Calculated properties

pristine Rh(111), surface Rh atom (bonded to 9 Rh, and to O of the adsorbate; 0.1 Å above the adsorbate-free surface's top heavy atom; one of 2 alike) beside intact adsorbed MoO2Cl2, coverage 1.01 per nm² by PBEsol ΔSCF on r2SCAN+rVV10 geometries (remark: its lab check passed, but had no case like this; at best metastable, as a reacted form is lower) => Rh 3d5/2 core-electron binding energy (CEBE) from E$_{F}$ on a scale anchored to one measured line 307.09 eV, Rh 3d5/2 binding energy shift relative to the substrate peak -0.12 eV